MnRu5Si4 [P4/mmm]
functional: DFT-r2SCAN
remark: not the ground state
c33: 422.3 GPa
c44: 69.13 GPa
largest on-site spin moment: 3.777 μ_B
ν (Hill average): 0.318
isotropic aggregate VP: 6.618 km s⁻¹
transverse sound velocity vt of the polycrystalline aggregate: 3.417 km s⁻¹

ZnCaSr₄ [P4/mmm, tetragonal], (001) biaxial strain, ε = -2.4%
functional: PET-MAD-S 1.6 (machine-learned potential)
cell volume per atom: 43.0 Å^3/atom